Computed values

DFT-HSE06 predicts that AuCa2 (Cmce) (remark: without LO-TO splitting) has a highest zone-center phonon frequency of 174 cm⁻¹.